Calculated properties

Calculations on gaseous Ru(allyl) (name: (allyl)ruthenium) with ωB97M-V//ωB97X-D3(BJ) (remark: a ground state's spin is unsure; spin-contaminated; lacks the spin-orbit correction) yield a Ru 5s character of the added electron's orbital in the geometry-optimised anion of 72 %, a Ru 4d character of the added electron's orbital in the geometry-optimised anion of 5 %, an added-electron orbital character not attributable to occupied free-atom shells (geometry-optimized anion) of 19 % and a r_rms (added-electron orbital, anion at its optimized geometry) of 2.9 Å.